Calculated properties

Calculations on Sr8Ta15SbO48 in P1 with r2SCANh yield an average volume per atom of 13 Å^3/atom.

Calculations on the (010) face of Sc2Ni2Pb in Cmmm with RPBE (remark: on the Sc side of (010), nearest to Sc) yield a DFT-RPBE H2 dissociation barrier starting from the gas-phase molecule of 0.01 eV and a DFT-RPBE transition state energy for dissociative chemisorption of H2 of 0.01 eV.

Calculations on BaIn2Sb4 in P21/c with r2SCAN+rVV10 yield an average surface energy γ_avg of the Wulff particle of 0.47 J/m², a Wulff area fraction of the main facet family of 15 %, a Wulff shape flatness of 1.4, a crystal elongation from the Wulff construction of 1.02, a Wulff shape sphericity Ψ of 0.933 and a formation energy of a 5-nanometer particle of -0.275 eV per atom.

With r2SCAN, we obtain for the (10-11) face of Sn15SiS32 in R-3m a γ_surf of 0.4 J/m².

Calculations on the (103) face of Fe5Pt4 in I4/mmm with r2SCAN yield a γ_surf of 2.3 J/m².

With r2SCAN, we obtain for HfZrTi2As2 in I4mm a shear modulus of 78 GPa and an elastic modulus of 198 GPa.

Calculations on Pb23FeSn8Te32 in Cm with r2SCAN+rVV10 yield an average volume per atom of 33 Å^3/atom.

With r2SCAN+rVV10, we obtain for the (411) face of Mg8Al in I4/mmm a WF of 3.7 eV.